rhombohedral indium gallium zinc oxide [R3m], Y substitutional on In, ordered structure, neutral charge state
functional: DFT-HSE06
remark: its small supercell probably lowers the symmetry
nearest-neighbor Y–O distance (3 O atoms): 2.24 Å
Y–O bond-stretching force constant (3 nearest O neighbours): 4.5 eV/Å²
d(Y–O) for the 4th–6th nearest O atoms: 2.28 Å
radial spring constant between yttrium and the 4th to 6th closest oxygen atoms: 3.2 eV/Å²

rutile stannic oxide [P42/mnm], Y substitutional on Sn, q = -1
functional: DFT-HSE06
nearest-neighbor Y–O distance (2 O atoms): 2.18 Å
Y–O bond-stretching force constant (2 nearest O neighbours): 6.4 eV/Å²
3rd to 6th shortest Y–O interatomic distance: 2.20 Å
radial force constant per pair for the 3rd to 6th shortest Y–O distances: 5.8 eV/Å²

beta-gallium(III) oxide, Y substitutional on Ga, oct. Ga site, charge state 0
functional: DFT-r2SCAN
nearest-neighbor Y–O distance (3 O atoms): 2.15 Å
Y–O bond-stretching force constant (3 nearest O neighbours): 8.8 eV/Å²
4th shortest Y–O interatomic distance: 2.26 Å
bond-stretching force constant k between Y and its 4th closest O atom: 5.0 eV/Å²
d(Y–O) for the 5th–6th nearest O atoms: 2.30 Å
radial spring constant between yttrium and the 5th to 6th closest oxygen atoms: 3.7 eV/Å²